Computed values

We ran DFT-r2SCAN on ZnPd5Sc2 (space group Pbam, No. 55) and found that its mean Bader charge (Sc) is 1.64 e, its mean Bader charge (Pd) is -0.70 e and its mean Bader charge (Zn) is 0.21 e.